Computed values

At the DFT-PBEsol level, B2 ErZn (Pm-3m) shows an electronic DOS in a window of about ±0.2 eV centered on the Fermi energy of 2.833 states/eV per atom, a ⟨vF⟩ of 1.032 10⁵ m/s, a spin polarization near the Fermi level of -78.02 % and a largest single-site spin moment (m_max) of 2.435 μB.
At the HSEsol level, LiAl2 (Fm-3m, No. 225) shows an electronic DOS in a window of about ±0.2 eV centered on the Fermi energy of 0.303 states/eV per atom and a ⟨vF⟩ of 13.34 10⁵ m/s.
At the DFT-PBEsol level, Mn3Co2PtNi2 (Fmmm, No. 69) (remark: doubtful) shows an electronic DOS in a window of about ±0.2 eV centered on the Fermi energy of 1.033 states/eV per atom, a spin polarization near the Fermi level of 14.32 %, a polycrystalline shear modulus in the Voigt-Reuss-Hill approximation of 125.2 GPa, a modulus of elasticity (Hill average) of 314.2 GPa, a largest single-site spin moment (m_max) of 2.909 μB and a Hill-averaged Poisson ratio of 0.255.
According to DFT-PBEsol, GaIn4AsSb4 (R3m) has an electronic DOS in a window of about ±0.2 eV centered on the Fermi energy of 0.080 states/eV per atom.